First-principles data

| Formula | Space group | System | Functional | Remark | Result |
|---|---|---|---|---|---|
| orthorhombic Al6IrCo2Ti3 | Cmmm, orthorhombic | - | PET-OMat-S (machine-learned potential) | - | V/N 14.3 Å³ per atom |
| orthorhombic calcium trisulfide | Aea2, orthorhombic | lattice fixed to that of SrS3 | DFT-PBEsol | without LO-TO splitting | highest Γ-point phonon frequency 470 cm-1 |
| Ge2STeSe2 | Cm | on the lattice of Si2STeSe2 | HSE06+D3(BJ) | without LO-TO splitting | highest Γ-point phonon frequency 424 cm-1 |
| BSiPN4 | R3 | - | PET-OMat-S (machine-learned potential) | - | lowest ω_opt(Γ) (< 0 if imaginary) 213.8 cm-1 |